{"formula": "tetragonal Cu3GePt4", "sg": "I4/mmm", "xc": "DFT (r2SCAN)", "bulk modulus [GPa]": 213}